{"compound": "hexagonal La2O3", "space_group": "P-3m1", "system": "Zn on La's site, net spin 2 μB at charge +1 and 1 μB at charge 0", "method": "HSE", "remark": "the same atoms are lower as another defect; the host itself traps this carrier about as well", "transition level above valence band (+1/0) [eV]": 0.64, "transition level below conduction band (+1/0) [eV]": 4.60}
{"compound": "h-boron nitride", "system": "Vac(B), at the measured lattice, charge -2, spin 1/2, about Cs symmetry, nucleus: N with 2 B at 1.39 to 1.40 Å, with the most spin, mean of 2 alike", "method": "PBEsol on HSE06 geometries", "remark": "the sign means little, as η is near 1", "quadrupole coupling eQVzz/h of ¹⁴N [MHz]": -0.86}
{"compound": "adsorbate-free Rh(111)", "system": "O atom (bonded to Ru, and to 3 Rh of the surface) of intact adsorbed RuO4, adsorption density 1.01 nm⁻²", "method": "RPBE ΔSCF on r2SCAN+rVV10 geometries", "remark": "its lab check passed, but had no case like this; partly dissociated, with a bond stretched by over 18%; at best metastable, as a reacted form is lower", "core-level O 1s binding energy (from the Fermi level, calibrated to one measured line) [eV]": 529.82}
{"compound": "(10-14) CoCl2 surface", "system": "top Co atom (originally bonded to 5 Cl) carrying 2 NH3, in-plane supercell area: 1.49 nm2", "method": "r2SCAN+rVV10", "Bader charge of the Co atom [e]": 1.25, "total Bader charge of the ligands [e]": 0.22, "outward displacement of the Co atom [Å]": 0.29, "length of the Co atom's shortest bond to the surface [Å]": 2.38, "number of the Co atom's remaining bonds to the surface": 4}
{"compound": "SiH2Br2 adsorbate on TaSi2(10-12), Si-terminated", "method": "rev-vdW-DF2", "remark": "some starts fell apart, so it may be short-lived", "zero-point energy change on adsorption [eV]": -0.04, "net Bader charge on the adsorbate [e]": -0.70, "work function change on adsorption (one adsorbate per 1.53 nm²) [eV]": 0.09, "highest harmonic wavenumber of the adsorbate [cm-1]": 1460}
{"compound": "InGaZnO4 (amorphous, low density, 4.75 g/cm³)", "system": "Zn atom (bonded to 3 O; 3.12 Å from the defect) at interstitial H (charge -1; as a hydroxyl; nearest metals Zn at 2.6 Å, In at 2.8 Å, In at 2.8 Å, Zn at 2.9 Å and Zn at 3.1 Å)", "method": "r²SCAN", "remark": "not checked against measurements; a learned potential made the glass; it may ionize in a larger cell; metals trap two of the electrons, and in HSE06 such forms are almost never as stable as charge +1; without the cell's charged background, about 0.2 eV higher per unit of positive charge; with the core hole its sign may differ", "initial-state Zn 1s binding-energy shift (relative to its element's mean in the defect-free film) [eV]": 0.07, "initial-state Zn 1s binding-energy shift (relative to the same atom without the defect) [eV]": 0.00}
{"compound": "gallium(III) arsenide (GaAs)", "system": "Co(Ga), q = -1, 3 unpaired spins, without phonon-carrier scattering", "method": "HSE06 (partly with r2SCAN force constants) + T-matrix and Boltzmann transport", "remark": "the same calculation in r2SCAN missed its lab check on dopants that give free carriers; the defect's scattering is probably a little low; leaves out scattering by the defect's spin or reorientation; the change in the bonds probably reaches beyond the atoms calculated", "threshold defect concentration (lowering the lattice thermal conductivity at 300 K by 10%) [cm⁻³]": 7.8e+19}
{"compound": "Nb2C", "space_group": "Pnma", "system": "r2SCAN structure, axes b < c < a", "method": "r2SCAN+SOC + Boltzmann transport with a constant mean free path", "remark": "the same calculation in r2SCAN missed its lab check", "ordinary weak-field Hall coefficient at 295 K (negative if electron-like) (field along a) [×10⁻¹⁰ m³/C]": -13.4, "ordinary weak-field Hall coefficient at 295 K (negative if electron-like) (field along b) [×10⁻¹⁰ m³/C]": -27.0, "ordinary weak-field Hall coefficient at 295 K (negative if electron-like) (field along c) [×10⁻¹⁰ m³/C]": -11.8, "ordinary weak-field Hall coefficient at 295 K (negative if electron-like) (averaged over directions) [×10⁻¹⁰ m³/C]": -17.4}
{"compound": "monoclinic hafnium dioxide", "system": "Co(Hf), μ_tot(q = 0) = 5 μB, μ_tot(q = -1) = 4 μB", "method": "HISS", "remark": "the same atoms are lower as another defect", "mass-weighted displacement ΔQ between the charge states (0/-1) [amu^½ Å]": 3.57, "largest displacement of an atom between the charge states (0/-1) [Å]": 0.26}
{"compound": "dissociation step *CH2C(C)C → *CH2CC + *C on the (0001) facet of Ru", "method": "r2SCAN+rVV10//rev-vdW-DF2", "remark": "the same calculation in rev-vdW-DF2 missed its lab check", "activation barrier from the adsorbed reactant [eV]": 0.55}
{"compound": "AlBrI3_ads → AlI3_ads + Br_ads on aluminum-terminated Al3Ti(110)", "method": "optB88-vdW//rev-vdW-DF2", "remark": "this method puts whole depositions too far uphill", "reaction energy (each species adsorbed separately) [eV]": -0.78}
{"compound": "N(CH3)2-precovered (3.6 nm⁻²), Si-terminated CoSi2(111) with adsorbed SiH3N(CH3)2", "system": "periodic surface cell of 1.12 square nanometres", "method": "rev-vdW-DF2", "net Bader charge on the adsorbate [e]": -0.02, "work function change on adsorption [eV]": 0.22, "highest harmonic wavenumber of the adsorbate [cm-1]": 2992}
{"compound": "a-In–Ga–Zn–O with cation ratio In:Ga:Zn = 2:3:1", "system": "O atom (bonded to 1 In, 1 Ga and 1 Zn at 1.80 to 2.15 Å), non-defective cell, melt-quench realization 1", "method": "LAK on r2SCAN geometries", "remark": "such values missed their lab check; a learned potential made the glass", "quadrupole coupling C_Q of ¹⁷O [MHz]": 3.48}
{"compound": "polar Pca2₁ Hf0.75Zr0.25O2 containing La on 6.25% of cation sites together with compensating O-site vacancies on 1.56% of O sites", "system": "stress-free, Hf23Zr7La2O63 SQS supercell, one configuration", "method": "r²SCAN", "remark": "not checked against measurements", "Hill bulk modulus [GPa]": 200, "Hill shear modulus [GPa]": 102}
{"compound": "the reaction Al(CH3CH(CH2)CH3)2Cl* → Al(CH3CH(CH2)CH3)2* + Cl* on Al/Ni-terminated NiAl(110)", "method": "optB88-vdW//rev-vdW-DF2", "remark": "the same calculation in rev-vdW-DF2 missed its lab check; the saddle has no imaginary mode on a rigid slab", "activation barrier from the adsorbed reactant [eV]": 0.33, "energy of the transition state relative to the gas-phase reactant [eV]": -1.33}
{"compound": "F_O in a-Ga2O3", "system": "O site, pre-defect bonds to Ga of 1.86/1.86/1.91 Å, EF = EC, vs. ½F2 and ½O2", "method": "DD-PBE0", "remark": "a learned potential made the glass; not checked against measurements; one site in one model", "formation energy (charge +1) [eV]": 1.42}